Formula	System	Functional	Remark	Activation energy from the adsorbed reactant [eV]
CH2C(O)CHC(C)O* → CH2C(CH)O* + CCO* on Ru(10-11)	-	r²SCAN+rVV10//rev-vdW-DF2	the same calculation in rev-vdW-DF2 missed its lab check	1.29
CH3CH(C)NCHCNC* → CH3CH(C)NCHC* + CN* on Ni(111)	-	r²SCAN+rVV10//rev-vdW-DF2	the same calculation in rev-vdW-DF2 missed its lab check	0.60
the reaction NH2NH* → NH2N* + H* on Mo(111)	-	rev-vdW-DF2	this method missed its lab check	1.05
reaction Cu(hfac)2* → Cu(CF3C(O)CC(CF3)O)(hfac)* + H* on Al-terminated θ-CuAl2(001) precovered with 2.7 CH3 per nm²	1.83 nm² cell, hfac: hexafluoroacetylacetonate	RPBE//rev-vdW-DF2	the surface itself rearranges; it may split as it lands; the barrier may be too high, as the path starts above the reactants' lowest state	2.78